DFT results

BiNi2Sr5O10 in I4/mmm / DFT-r2SCAN / net spin moment 0.06 μ_B/atom
Cr11KO17 in R3m / DFT-r2SCAN / net spin moment 1.14 μ_B/atom